Calculated properties

* CuInMg2S4 [I-42m], In vacancy: HSE06 (remark: further charges may be stable) (2+/+) charge transition level above the VBM 0.21 eV, (2+/+) charge transition level below the CBM 2.19 eV, (+/-) charge transition level above the VBM 0.76 eV, (+/-) charge transition level below the CBM 1.64 eV, (-/2-) charge transition level above the VBM 1.44 eV, (-/2-) charge transition level below the CBM 0.97 eV
* AgCuAl2O4 [P-6m2], Ag on Cu's site, in the growth that favours it most: r²SCAN with HSE06 band edges formation energy in the 0 charge state with the Fermi level at the valence band maximum 0.21 eV